DFT results

| compound | symmetry | theory | computed minimum direct band gap [eV] | computed Eg^SOC [eV] |
|---|---|---|---|---|
| RbNaZn₂P₂ | P3̄m1, No. 164 | HSE06 hybrid DFT | 1.62 | 1.60 |